First-principles data

compound; case; method; minimum bond length from adsorbed-species hydrogen to surface ruthenium [Å]
atomic H adsorbed on Ru(0001) precovered with 7.9 CO per nm²; 1.02 nm² cell; rev-vdW-DF2; 1.89